Computed values

hydroxylated (0001) slab of wurtzite ZnO (bridging OH: 5.6 nm⁻²), Cl atom (bonded to Zn of the surface) of the adsorbed product of the step O-SnCl3* + H2O → O-SnCl2(OH)* + HCl (earlier: SnCl4 binds at O-H and loses Cl as HCl), θ = 0.92 nm⁻²
functional: r2SCAN ΔSCF on r2SCAN+rVV10 geometries
remark: its lab check passed, but had no case like this; the slab has an unscreened polarization field; the slab's own field lowers the top's lines by roughly 0.2 eV against the substrate's; the product may have lower forms
Cl 2p3/2 BE (vs. E_vac of the adsorbate-free surface, one-point calibration to experiment): 201.47 eV